{"compound": "isolated Pd adatom on the bare GaAs(110) surface", "method": "HSE06+D3(BJ)//r²SCAN+rVV10", "remark": "the same calculation in r2SCAN+rVV10 missed its lab check on metal adatoms; it lies within the top layers, so is no ordinary adatom", "E_ads (vs. isolated atom, negative = bound) [eV]": -3.502}